otherwise H-covered Si(110), reaction SbH3(g) → SbH2* + H* (dissociative adsorption) at two bonded surface atoms (bare Si and bare Si), 1.25 nm² cell / HSE06-D3(BJ)//r²SCAN+rVV10 (remark: r2SCAN+rVV10 missed its lab check on barriers) / activation barrier relative to the adsorbed state: 0.16 eV / E_TS relative to separated reactants: -0.52 eV / backward reaction barrier: 2.40 eV